First-principles data

Q: What does r2SCAN give for PaPt3 [P63/mmc]?
A: The a-axis resistivity at room temperature is 24 μΩ·cm and the c-axis resistivity at room temperature is 33 μΩ·cm.

Q: What does PBEsol + spin-orbit coupling give for LaAuAl3 [I4mm]?
A: The a-axis resistivity at room temperature is 14 μΩ·cm and the c-axis resistivity at room temperature is 17 μΩ·cm.

Q: What does PBEsol + spin-orbit coupling give for tetradymite-type Hf2PTe2?
A: The a-axis resistivity at room temperature is 30 μΩ·cm and the c-axis resistivity at room temperature is 85 μΩ·cm.

Q: What does r2SCAN give for ScAu2 [I4/mmm]?
A: The a-axis resistivity at room temperature is 9.6 μΩ·cm and the c-axis resistivity at room temperature is 11 μΩ·cm.

Task: estimate the r2SCAN result for L10 PtZn.
Answer: a-axis resistivity at room temperature 3.7 μΩ·cm and c-axis resistivity at room temperature 2.5 μΩ·cm

Q: What does PBEsol + spin-orbit coupling give for Y3RhAu2In3 [P-62m]?
A: The a-axis resistivity at room temperature is 91 μΩ·cm and the c-axis resistivity at room temperature is 33 μΩ·cm.

Q: What does PBEsol + spin-orbit coupling give for ScHfN2 [P4/mmm]?
A: The a-axis resistivity at room temperature is 9.6 μΩ·cm and the c-axis resistivity at room temperature is 8.9 μΩ·cm.

Task: estimate the PBEsol + spin-orbit coupling result for Pt5AgSi [P4/mmm].
Answer: a-axis resistivity at room temperature 14 μΩ·cm and c-axis resistivity at room temperature 24 μΩ·cm